DFT results

VNbC$_{2}$ (space group P4/mmm, no. 123) was studied in LDA, where its energy of formation equals -0.50 eV/atom.
Within rev-vdW-DF2, molybdenum pentoxide (space group Cmmm, no. 65) is found to have an energy of formation of -2.11 eV/atom.
Ti$_{4}$Al$_{2}$CO (space group P$\bar{3}$m1, no. 164) was studied in PBE (remark: doubtful: it includes the strain energy of another functional's geometry), where its energy of formation equals -1.12 eV/atom.
Cd$_{6}$SnSe$_{7}$ (space group I4/mmm, no. 139) was studied in rev-vdW-DF2 (remark: doubtful: it includes the strain energy of another functional's geometry), where its energy of formation equals -0.49 eV/atom.
Cs$_{2}$NiAuF$_{6}$ (space group Fm$\bar{3}$m, no. 225) was studied in PBE, where its energy of formation equals -1.89 eV/atom.
HfVSi$_{2}$ (space group Pmn2$_{1}$, no. 31) was studied in PBE (remark: doubtful: it includes the strain energy of another functional's geometry), where its energy of formation equals -0.56 eV/atom.
Within PBE, Ta$_{4}$WN$_{5}$ (space group P$\bar{6}$m2, no. 187) (remark: doubtful: it includes the strain energy of another functional's geometry) is found to have an energy of formation of -0.93 eV/atom.
In2Ga2Se3Te (space group P3m1) was studied in LDA (remark: doubtful: it includes the strain energy of another functional's geometry), where its energy of formation equals -0.43 eV/atom.
Within PBE, FeAlNSb (space group P3m1, no. 156) is found to have an energy of formation of 0.12 eV/atom.
NbSn3S8 (space group R-3m) was studied in PBE, where its energy of formation equals -0.48 eV/atom.
Within PBE, ordered Ba$_{0.5}$Ca$_{0.5}$O (space group P$\bar{6}$m2, no. 187) is found to have an energy of formation of -2.53 eV/atom.
Co$_{5}$Pd$_{3}$ (space group Pm, no. 6) was studied in r2SCAN (remark: doubtful: it includes the strain energy of another functional's geometry), where its energy of formation equals 0.05 eV/atom.
Sr$_{2}$FeTaO$_{6}$ (space group P4/mmm, no. 123) was studied in LAK (remark: doubtful: it includes the strain energy of another functional's geometry), where its energy of formation equals -3.00 eV/atom.
Within PBEsol, VSnS$_{4}$ (space group Cmmm, no. 65) is found to have an energy of formation of -0.49 eV/atom.
Within MACE-MPA-0 (machine-learned potential), In4Ga3ScN8 (space group Pm) is found to have an energy of formation of -0.34 eV/atom.
WTiO$_{4}$ (space group Cmmm, no. 65) was studied in LDA, where its energy of formation equals -2.80 eV/atom.
Within PBE, NbPt$_{2}$SeTe$_{5}$ (space group P3m1, no. 156) (remark: doubtful: it includes the strain energy of another functional's geometry) is found to have an energy of formation of -0.33 eV/atom.
Within PBE, Ca$_{6}$PSbCl$_{6}$ (space group P4/mmm, no. 123) is found to have an energy of formation of -1.96 eV/atom.
CaAuAs (space group P6$_{3}$/mmc, no. 194) was studied in SevenNet-0 (machine-learned potential), where its energy of formation equals -0.88 eV/atom.
ordered Hg$_{0.5}$Zn$_{0.5}$Se$_{0.5}$Te$_{0.5}$ (space group R3m, no. 160) was studied in PBE+D3(BJ), where its energy of formation equals -0.24 eV/atom.
ordered Ta$_{0.5}$Nb$_{0.5}$C (space group Ama2, no. 40) was studied in LDA (remark: doubtful: it includes the strain energy of another functional's geometry), where its energy of formation equals -0.21 eV/atom.
Within AM05, Sr$_{2}$Pt$_{5}$Cd$_{5}$ (space group Amm2, no. 38) (remark: doubtful: it includes the strain energy of another functional's geometry) is found to have an energy of formation of -0.43 eV/atom.
Within r2SCAN, tetragonal tin monophosphide (remark: doubtful: it includes the strain energy of another functional's geometry) is found to have an energy of formation of -0.01 eV/atom.
CdZnAsI (space group R3m, no. 160) was studied in PBEsol+D3, where its energy of formation equals -0.22 eV/atom.